the study of a defect (r2SCAN, against HSE06's band edges) run on MgZrO3 (space group R3c), interstitial Ar finished: ΔEf of the defect at midgap under optimal growth conditions for its formation = 6.62 eV, energy to form the interstitial from its elemental reservoir at a mid-gap Fermi level = 6.62 eV
r2SCAN run on Sc4Sn2N(0 0 1) (space group I4/mmm) finished: electron work function = 3.5 eV
r2SCAN+rVV10 run on PdRu11O48 (space group C2) finished: bulk modulus B = 17 GPa
r2SCAN+U, at the ground state's structure run on CaY2BeO5 (space group P2_1/c) finished: estimated energy separation from the Ce³⁺ 5d state to the conduction band minimum = 0.25 eV
r2SCAN run on Pa4Al3 (space group P6/mmm) finished: volumetric mass density = 10.88 g/cc, formation energy with respect to competing phases = 38 meV atom⁻¹, cohesion energy = 5.39 eV per atom, electronic DOS g(EF) = 1.29 per eV per atom
r2SCAN run on SrSi (space group Pnma) finished: volumetric mass density = 3.48 g/cc, formation energy with respect to competing phases = 9 meV atom⁻¹, cohesion energy = 3.77 eV per atom, electronic DOS g(EF) = 0.21 per eV per atom [measured: SrSi (CrB type (CaSi isotype), Cmcm): density 3.39 g/cm³ (single crystal)]
r2SCAN run on Sc8As4S3(2 0 -1) (space group C2/m) finished: surface formation energy = 0.7 J m-2
r2SCAN run on ScAg4(1 2 1) (space group I4/m) finished: electron work function = 4.2 eV
r2SCAN run on ZrCoSn (space group P-62m) finished: volumetric mass density = 8.43 g/cc, formation energy with respect to competing phases = 22 meV atom⁻¹, cohesion energy = 4.97 eV per atom, electronic DOS g(EF) = 0.22 per eV per atom
r2SCAN run on Zr3Zn3N (space group Fd-3m), elements: metals finished: formation energy of the most stable exchange antisite pair = 3.26 eV
HSEsol run on Be7Cd8SnGe16P32 (space group I-4) finished: volumetric mass density = 4.24 g/cc, formation energy with respect to competing phases = 74 meV atom⁻¹
r2SCAN run on Ni4Pb3Si(0 0 1) (space group P2_1/m), without spin polarization finished: electron work function = 4.0 eV
PBEsol run on Ca2CuAg (space group Amm2) finished: heat of formation = -0.2 eV per atom
r2SCAN run on BaGaAlTe4 (space group P4/nbm), (100) surface finished: Ead (intact H2, r2SCAN) = -0.09 eV
the study of a defect (r2SCAN+rVV10, against HSE06's band edges) run on Ag2HgGeSe2S2 (space group C2), sodium replacing mercury finished: ΔEf of the defect at midgap under optimal growth conditions for its formation = 0.58 eV
r2SCAN run on Sn11RuO24 (space group Pmmm) finished: calculated energy band gap = 1.0 eV
r2SCAN run on NbRhGe(2 1 0) (space group Pnma) finished: electron work function = 4.6 eV
r2SCAN run on Ga11Si36C36SbN12 (space group Cm) finished: magnetic moment per atom = 0.0 Bohr magnetons per atom
r2SCAN run on Co2RuSn2 (space group Pmma) finished: largest site-resolved magnetic moment = 1.30 μ_B, magnetization = 0.47 T, absolute DOS spin polarization at EF = 53 %, energy gain of the FM state over the most stable alternative spin configuration = 9 meV per magnetic atom
HSE06 run on CaTaO4 (space group P-1) finished: calculated energy band gap = 5.3 eV
G0W0@r2SCAN (with r2SCAN's spin-orbit coupling added) run on CaGeI4 (space group C2/m) finished: calculated spin-orbit-corrected G0W0 minimum direct gap = 3.56 eV, calculated Eg,dir − Eg (G0W0+SOC) = 0.11 eV
HSEsol run on K16Bi7ScCl40 (space group Cm) finished: heat of formation = -1.7 eV per atom
r2SCAN run on Au10In3 (space group P6_3/m) finished: volumetric mass density = 16.18 g/cc, formation energy with respect to competing phases = -2 meV atom⁻¹, cohesion energy = 3.32 eV per atom, electronic DOS g(EF) = 0.29 per eV per atom
BEEF-vdW run on La4Pd3Sn (space group Pmm2) finished: volume = 28 A^3/atom